First-principles data

TaTi<sub>2</sub>LaO<sub>8</sub> (space group I-4m2, no. 119) was studied in r2SCAN (remark: without LO-TO splitting), where its maximum zone-center phonon frequency (no LO-TO splitting) equals 875 cm^-1.